{"formula": "AuAl2", "sg": "No. 225", "case": "solute Pd atoms, chemical-potential range limited by precipitation of the pure elements or by vacancies forming spontaneously, without other compounds as competing phases", "xc": "PBEsol on r2SCAN geometries", "remark": "the same calculation in r2SCAN missed its lab check", "equilibrium activation energy Q for diffusion via Al vacancies in the Au-rich limit, measured from its lowest-energy site [eV]": 2.41, "Al-rich equilibrium activation enthalpy of diffusion via V_Al, with its most stable site as the zero of energy [eV]": 5.13}
{"formula": "PtAl2", "sg": "No. 225", "case": "solute W atoms, chemical-potential range limited by precipitation of the pure elements or by vacancies forming spontaneously, without other compounds as competing phases", "xc": "PBEsol on r2SCAN geometries", "remark": "the same calculation in r2SCAN missed its lab check", "equilibrium activation energy Q for diffusion via Al vacancies in the Pt-rich limit, measured from its lowest-energy site [eV]": 2.80, "Al-rich equilibrium activation enthalpy of diffusion via V_Al, with its most stable site as the zero of energy [eV]": 4.40}
{"formula": "TiAl3", "sg": "I4/mmm", "case": "dissolved K, rich limits set by the pure elements or spontaneous vacancies, ignoring other compounds", "xc": "optB86b-vdW on r2SCAN geometries", "remark": "the same calculation in r2SCAN missed its lab check", "equilibrium activation energy Q for diffusion via Al vacancies in the Ti-rich limit, measured from its lowest-energy site [eV]": 2.61, "Al-rich equilibrium activation enthalpy of diffusion via V_Al, with its most stable site as the zero of energy [eV]": 4.42}